SrAgIn(101̄0) surface (P6̄2m), t_film = 20.2 Å by DFT (r2SCAN) -> density of states N(E) averaged over approximately E_F ± 0.2 eV 0.557 states/eV per atom
delta-Pd₂Al₃, zirconium on the aluminum site (6-fold site), x_Zr = 5.56% by hybrid DFT (HSE06) -> density of states N(E) averaged over approximately E_F ± 0.4 eV 0.243 states/eV per atom